compound	symmetry	theory	computed band gap [eV]
NaPt	P4/mmm	r2SCAN	0.00
BaO6SiTe	P312	HSE06	5.33
BiHf15O48RhTi7	Cmm2	r2SCANh	1.75
Ir2SSnTe2	P2_1	r2SCAN+rVV10	0.44